First-principles data

Compound, Space group, Functional, R at λ = 450 nm [%], R at λ = 550 nm [%], R at λ = 633 nm [%], R at λ = 650 nm [%]
La4AuIn, P21/m, r²SCAN, 57, 63, 64, 64
CoAl6Ge2, P-62m, r²SCAN, 64, 63, 63, 63
tetragonal Mg2 Rh3 Ti1, P4/mmm, r²SCAN, 49, 48, 52, 54
cubic Ir1 Sc1 Zn1 Zr1, F-43m, r²SCAN, 38, 37, 48, 50
tetragonal Cu12 Ga3 Ge1, P4/mmm, r²SCAN, 58, 73, 76, 77
La5In, P-62m, r²SCAN, 69, 71, 68, 68
Y4BSeS2, I-4m2, r²SCAN, 27, 30, 31, 32
tetragonal In2 Ir1 Pt2 Sc5, P4/mbm, r²SCAN, 51, 55, 56, 56
LaIrZn2, R3m, r²SCAN, 51, 57, 61, 60
hexagonal Mn3 V1 Zr2, P6_3/mmc, r²SCAN, 52, 55, 57, 57
monoclinic Br5 Cl1 La4, C2/m, r²SCAN+rVV10, 21, 33, 44, 46
TiCo5Ga2, I4/mmm, r²SCAN, 52, 54, 52, 51